crystal; theory; remark; result
cubic VH₂ (110) on orthorhombic MoO₃ (100); r2SCAN+rVV10; this method failed a lab check: work of separation; work of separation 1.85 J/m²
cubic In₂O₃ (110) on t-ZrO₂ (100); r2SCAN+rVV10; -; "work of separation 2.77 J/m²; shortest distance across 2.09 Å; interface dipole 0.01 eV"